Simulation summary

With r²SCAN, we obtain for LaRh3Sn2 (P6mm, No. 183) a La 5d electron count per atom (filled states) of 2.0, an occupied La 5d band center relative to the Fermi level of -2.81 eV, a La 4f electron count per atom (filled states) of 0.2, an occupied La 4f band center relative to the Fermi level of -2.03 eV, a Rh 4d electron count per atom (filled states) of 8.4 and an occupied Rh 4d band center relative to the Fermi level of -2.48 eV.
Calculations on CrTh2N3 (Immm) with r²SCAN yield a N 2p electron count per atom (filled states) of 4.0 and an occupied N 2p band center relative to the Fermi level of -3.86 eV.
With r²SCAN+U, we obtain for Tl2MnPuCl8 (P-1) a Tl 6s electron count per atom (filled states) of 2.0, an occupied Tl 6s band centre relative to the VBM of -3.19 eV, a Tl 6p electron count per atom (filled states) of 0.7, a Mn 3d electron count per atom (filled states) of 5.2, an occupied Mn 3d band centre relative to the VBM of -2.98 eV and a Pu 6d electron count per atom (filled states) of 2.2.
Calculations on Rb5S4Tl (Pmmn, No. 59) with r²SCAN+rVV10 yield a Rb 4p electron count per atom (filled states) of 6.0, an occupied Rb 4p band centre relative to the VBM of -10.35 eV, a Tl 6s electron count per atom (filled states) of 1.2, an occupied Tl 6s band centre relative to the VBM of -5.44 eV, a Tl 6p electron count per atom (filled states) of 1.6 and a S 3p electron count per atom (filled states) of 5.1.
With r²SCAN+rVV10, we obtain for Cs5I6Tl (C2/m, No. 12) a Cs 5p electron count per atom (filled states) of 6.0, an occupied Cs 5p band centre relative to the VBM of -7.18 eV, a Tl 6s electron count per atom (filled states) of 2.0, an occupied Tl 6s band centre relative to the VBM of -3.60 eV, a Tl 6p electron count per atom (filled states) of 0.9 and an I 5p electron count per atom (filled states) of 5.7.
With r²SCAN, we obtain for Zr2NiPdCu2Al2 (P-4m2) a Zr 4d electron count per atom (filled states) of 3.3, an occupied Zr 4d band center relative to the Fermi level of -2.57 eV, a Ni 3d electron count per atom (filled states) of 8.8, an occupied Ni 3d band center relative to the Fermi level of -1.96 eV, a Pd 4d electron count per atom (filled states) of 9.2 and an occupied Pd 4d band center relative to the Fermi level of -3.84 eV.
Calculations on Au6Ge2Sb (C2/m, No. 12) with r²SCAN yield an Au 5d electron count per atom (filled states) of 9.6, an occupied Au 5d band center relative to the Fermi level of -4.67 eV, a Ge 4s electron count per atom (filled states) of 1.8, an occupied Ge 4s band center relative to the Fermi level of -8.17 eV, a Ge 4p electron count per atom (filled states) of 2.6 and an occupied Ge 4p band center relative to the Fermi level of -3.94 eV.
With r²SCAN, we obtain for Bi4ClO8Ta (P4/mmm, No. 123) a Bi 6s electron count per atom (filled states) of 1.8, an occupied Bi 6s band centre relative to the VBM of -9.01 eV, a Bi 6p electron count per atom (filled states) of 1.3, an occupied Bi 6p band centre relative to the VBM of -3.97 eV, a Ta 5d electron count per atom (filled states) of 2.3 and an occupied Ta 5d band centre relative to the VBM of -3.79 eV.